DFT results

monoclinic HfO2 in P21/c, substitutional bromine on the oxygen site, charge +2, spin 1/2, on the O site with 3 Hf at a mean 2.08 Å, about C1 symmetry, nucleus: O with 3 Hf at 2.12 to 2.30 Å and 1 Br at 2.34 Å, with the most spin by DD-PBE0 on HSE06 geometries (remark: this charge is never the stable one) -> a_iso(¹⁷O) -49.4 MHz, electron–nuclear dipolar coupling constant T for ¹⁷O (A∥ = A_iso + 2T) -90.7 MHz, electric quadrupole interaction constant eQV_zz/h of O-17 -8.87 MHz, N↑ − N↓ in the atom's Voronoi cell 0.557 electrons
alpha-Al2O3 in R-3c, substitutional hafnium on the aluminum site next to substitutional hafnium on the aluminum site, charge -1, spin 1/2, about Ci symmetry, nucleus: O with 3 Al at 1.83 to 2.11 Å and 1 Hf at 2.13 Å, 2.13 Å from the atom with the most spin, mean of 2 alike by r²SCAN on HSE06 geometries (remark: in a test radical the isotropic part was over 25% off the all-electron value) -> a_iso(¹⁷O) -10.3 MHz, electron–nuclear dipolar coupling constant T for ¹⁷O (A∥ = A_iso + 2T) -4.36 MHz